Calculated properties

Q: What does HSE06 on r2SCAN geometries give for a Zn atom (bonded to 4 O at 1.92 to 2.06 Å) in amorphous In-Ga-Zn-O (In:Ga:Zn = 1:1:2) (non-defective cell, melt-quench realization 3) (remark: such values missed their lab check; a learned potential made the glass)?
A: The quadrupole coupling C_Q of ⁶⁷Zn is 29.8 MHz.

Q: What does r2SCAN ΔSCF on r2SCAN+rVV10 geometries give for a C atom (in CH3; bonded to 3 H, and to Si of the surface) of reacted AlMe2(OiPr) (split into C4H10AlO (on Si) and CH3 (on Si)) on bare Si(100) slab with p(2×2) dimer buckling (coverage = 0.85/nm2) (remark: its lab check passed, but had no case like this; other products may be lower)?
A: The core-level C 1s binding energy (from the vacuum level of the adsorbate-free surface, calibrated to one measured line) is 289.04 eV.